With r2SCAN, we obtain for InAlAs2(001) with a NiGe overlayer an interface energy per unit area of 1.14 J/m².
With r2SCAN, we obtain for largely disordered Ni3Hf on amorphous HfO2 with 7 O/nm² between them (remark: a learned potential made the glass) a workfunction of the detached gate metal of 4.545 eV.
With r2SCAN+rVV10 with HSE06 band edges, we obtain for VB2(10-12) [P6/mmm] on ScNiBi(110) [F-43m] (remark: this method failed a lab check: a barrier's change between two metals on one substrate) an n-type barrier height of 0.33 eV and a p-type barrier height of -0.12 eV.
Calculations on diamond(111) with a PdCu overlayer with r2SCAN yield an interface energy per unit area of 4.07 J/m².
With r2SCAN+rVV10, we obtain for Cu(111) on Ti-ended TiB2(0001) (aluminium diboride structure) a work of separation (WoS) of 4.37 J/m², an effective work of adhesion min(W_sep, 2γ_metal) of 3.71 J/m², a contact angle θ of 0 degrees and a vertical distance across the interface of 2.21 Å.
With r2SCAN+rVV10 with HSE06 band edges, we obtain for BeTe(110) [F-43m] grown on CdSnP2(110) [I-42d], coincidence cell 4 (remark: this method missed its lab check) a VBO (film − the substrate) of -0.14 eV and a CBO (film − the substrate) of 1.05 eV.
Calculations on P-6m2 MoP(10-11) on R-3c InF3(0001) with r2SCAN+rVV10 yield a smallest cross-interface atomic separation of 2.19 Å and a dipole-induced potential shift at the interface of -0.99 eV.
Calculations on Ca(OH)2(0001) [P-3m1] grown on 1L WS2 with r2SCAN+rVV10 (remark: this method missed its lab check) yield a zero-frequency relative permittivity of the film's bulk crystal in the out-of-plane direction of 4.34 and a bulk ε_∞ of the film material along the surface normal of 2.49.
With r2SCAN with HSE06 band edges, we obtain for a crystalline Pd electrode on a-ZrO2, with 7 interfacial O atoms per nm² (remark: a learned potential made the glass; doubtful) a p-type barrier height of 1.858 eV.
Calculations on SiGe(001) with a TaNi3 overlayer with r2SCAN with HSE06 band edges (remark: this method failed its lab check) yield an n-type barrier height of 0.67 eV and a p-type barrier height of 0.36 eV.
Calculations on an In2Se3-tet/HfS2 heterobilayer with r2SCAN+rVV10 with HSE06 band edges yield a CBO (top layer − the bottom layer) of 0.819 eV.
With r2SCAN+rVV10 with HSE06 band edges, we obtain for R-3m CaGa2As2(10-14) on P4mm BaTiO3(100) a VBO (film − the substrate) of 3.98 eV and a CBO (film − the substrate) of 1.10 eV.
Calculations on a film of a-Zr0.6La0.4O1.8 on Ga2AsSb with r2SCAN (remark: a learned potential made the glass; this method failed its lab check) yield a density of the dielectric of 5.689 g/cm³ and an electronic dielectric constant of the gate insulator of 4.387.
With r2SCAN+rVV10, we obtain for HfTe5(010) [Cmcm] grown on Te(10-10) [P3_121] a smallest cross-interface atomic separation of 3.45 Å and a dipole-induced potential shift at the interface of -0.11 eV.
With r2SCAN+rVV10, we obtain for HfO2(10-1) [P2_1/c] grown on BN(0001) [P6_3/mmc] a work of interfacial separation of 0.45 J/m², a smallest cross-interface atomic separation of 1.54 Å and a dipole-induced potential shift at the interface of -0.09 eV.
Calculations on Ti3Pd5 on ZnTe(001) with r2SCAN with HSE06 band edges (remark: this method failed its lab check) yield an n-type barrier height of 1.19 eV and a p-type barrier height of 0.76 eV.
With r2SCAN, we obtain for a CoTi electrode on a-HfO2 (remark: a learned potential made the glass) a workfunction of the detached gate metal of 3.500 eV and an unrelaxed work of separation of 3.464 J/m².
With dielectric-dependent PBE0, we obtain for a film of a-InYO3 on GaN (remark: a learned potential made the glass) a calculated forbidden gap width of the dielectric of 4.014 eV.
With r2SCAN+rVV10, we obtain for C(0001) [P6_3/mmc] grown on Ca3AsN(110) [Pnma] (remark: this method failed a lab check: work of separation) a work of interfacial separation of 0.46 J/m².
Calculations on CdO(100) [Fm-3m] grown on IrF3(10-11) [R-3c] with r2SCAN+rVV10 with HSE06 band edges yield a VBO (film − the substrate) of -0.54 eV and a CBO (film − the substrate) of -2.90 eV.
Calculations on KTaO3/KNbO3 on KTaO3(001) with a dielectric-dependent hybrid+SOC (remark: this method failed a lab check: barrier for electrons) yield a CBO (second layer − the first layer) of -0.663 eV.
With r2SCAN, we obtain for Zn on SiGe(110) an interface energy per unit area of 0.84 J/m².
With r2SCAN with HSE06 band edges, we obtain for 4H-SiC(0001) with a RuGa overlayer (remark: this method failed its lab check) an n-type barrier height of 1.65 eV and a p-type barrier height of 1.48 eV.
Calculations on YSi2(001) [I4_1/amd] grown on MgRh2O4(100) [Fd-3m] with r2SCAN+rVV10 (remark: this method failed a lab check: work of separation) yield a work of interfacial separation of 6.14 J/m².